Computed values

Calculations on the (221) surface plane of La$_{3}$Sn (Pm$\bar{3}$m, no. 221) with r²SCAN (remark: on (221), with the saddle 0.21 eV below the gas) yield a dissociative adsorption barrier of gas-phase NH$_{3}$ (r2SCAN) of 0.00 eV.
Calculations on the (001) surface plane of Hf$_{4}$BN$_{2}$ (C2/m, no. 12) with r²SCAN (remark: on (001), with the saddle 0.69 eV below the gas) yield a dissociative adsorption barrier of gas-phase NH$_{3}$ (r2SCAN) of 0.00 eV.
With r²SCAN, we obtain for the (10$\bar{1}$0) surface plane of Eu$_{3}$Ge$_{5}$ (P$\bar{6}$2m, no. 189) (remark: on the EuGe side of (10−10), with the saddle 0.09 eV below the gas) a dissociative adsorption barrier of gas-phase NH$_{3}$ (r2SCAN) of 0.00 eV.
Calculations on the (11$\bar{2}$0) surface plane of Zr$_{3}$Cu$_{4}$Ge$_{2}$ (P$\bar{6}$2m, no. 189) with r²SCAN (remark: on the Zr2Cu side of (11−20), with the saddle 0.63 eV below the gas) yield a dissociative adsorption barrier of gas-phase NH$_{3}$ (r2SCAN) of 0.00 eV.
Calculations on the (10$\bar{1}$) surface plane of NbMn$_{2}$P$_{12}$ (C2/c, no. 15) with r²SCAN (remark: on (10−1), with the saddle 0.29 eV below the gas) yield a dissociative adsorption barrier of gas-phase NH$_{3}$ (r2SCAN) of 0.00 eV.
Calculations on the (101) surface plane of La$_{3}$In$_{4}$Ge (I4/mcm, no. 140) with r²SCAN (remark: on (101), with the saddle 0.11 eV below the gas) yield a dissociative adsorption barrier of gas-phase NH$_{3}$ (r2SCAN) of 0.00 eV.
Calculations on the (100) surface plane of rocksalt scandium monoxide with r²SCAN (remark: on (100), with the saddle 0.56 eV below the gas) yield a dissociative adsorption barrier of gas-phase NH$_{3}$ (r2SCAN) of 0.00 eV.
With r²SCAN, we obtain for the (100) surface of Ti5Nb5Ge6 (Amm2) (remark: on the first side of (100), with the saddle 0.56 eV below the gas) a dissociative adsorption barrier of gas-phase NH$_{3}$ (r2SCAN) of 0.00 eV.